Computed values

PdLi2O2 [#71], free holes; r2SCAN with spin–orbit coupling; Seebeck coefficient at 900 K (doping 1e+18 per cm³): 860 μV/K; Seebeck coefficient at 900 K (doping 1e+19 per cm³): 668 μV/K; Seebeck coefficient at 900 K (doping 1e+20 per cm³): 470 μV/K; Seebeck coefficient at 900 K (doping 1e+21 per cm³): 274 μV/K
LiNa3P2O7 [#20]; DFT-r2SCAN (remark: without LO-TO splitting); highest zone-center phonon frequency: 1155 cm⁻¹